Computed values

- adsorbate-free W(110), surface W atom (bonded to 10 W, and to Br of the adsorbate; level with the adsorbate-free surface's top heavy atom; one of 4 alike) beside reacted HfBr4 (split into Br2Hf (on W) and 2 × Br (on W)), θ = 0.88 nm⁻²: r2SCAN ΔSCF on r2SCAN+rVV10 geometries (remark: its lab check passed, but had no case like this; other products may be lower) W 4f7/2 core-level binding energy relative to E$_{F}$ (calibrated against one experimental peak) 31.19 eV, tungsten 4f7/2 core-electron binding energy shift (ΔCEBE) from the same level in the substrate -0.20 eV, W 4f7/2 initial-state shift vs. the substrate line -0.04 eV, final-state term of ΔE$_{B}$(W 4f7/2) relative to the substrate peak -0.16 eV